Calculations on La(HSO4)(H2O)7²⁺ (aq) (square antiprismatic, singlet, ligand bound by 1 sulfuryl O, protonated at sulfuryl O; ligand, in any protonation state: sulfate) with ωB97M-V/SMD//B3LYP-D4 with no outer waters yield a Wiberg bond order from La to the ligand's sulfuryl O of 0.32, a lowest Wiberg bond order from La to water of 0.20 and a highest Wiberg bond order from La to water of 0.28.